Crystal, Symmetry, System, Method, Remark, Energy of substitution [eV]
rhombohedral Ta2Nb2TiC5, "R3m, no. 160", "zirconium on the niobium site (Zr_Nb) (site 2 of 2), site fraction 1/8", SG4, doubtful: it includes the strain energy of another functional's geometry, -0.42
monoclinic In3GaAl2As6, "Cm, no. 8", "lead on the indium site (Pb_In) (site 2 of 3), site fraction 1/9", r2SCAN+SOC, doubtful: it includes the strain energy of another functional's geometry, 1.64
Hf5NbIn2, C2/m, "Sn substituting for In, 1 in 8", SevenNet-0 (machine-learned potential), -, -0.22
scheelite-type BaWO4, "I4_1/a, no. 88", "cesium on the barium site (Cs_Ba), site fraction 1/4", r2SCAN, -, 6.21
orthorhombic Hf6In5Sb, "Cmmm, no. 65", "zinc on the indium site (Zn_In) (site 2 of 3), site fraction 1/15", r2SCAN, -, 0.31
orthorhombic SrRh2Sn2, "Cmme, no. 67", "indium on the tin site (In_Sn) (5-fold site), site fraction 1/12", PET-MAD-S 1.6 (machine-learned potential), -, 0.49
tetragonal YRu4P2, "P4_2/mnm, no. 136", "iron on the ruthenium site (Fe_Ru), site fraction 1/16", HSE06, doubtful, 0.04
HfIr2Zn, Fm-3m, "Ga substituting for Zn, 1 in 8", SevenNet-l3i5 (machine-learned potential), -, 0.00
tetragonal Fr2ScAgCl6, "I4/mmm, no. 139", "oxygen on the chlorine site (O_Cl), site fraction 1/18", r2SCAN, -, 2.07
rhombohedral Ca2Rh3Pt, "R-3m, no. 166", "barium on the calcium site (Ba_Ca), site fraction 1/8", PET-OMat-S (machine-learned potential), -, 1.29
monoclinic Zr3GeSi, "C2/m, no. 12", "indium on the silicon site (In_Si), site fraction 1/6", HSE06, -, 2.10
Hf2TiS4Se2, P-3m1, "Bi substituting for Se, 1 in 8", r2SCAN+D3(BJ), -, 2.80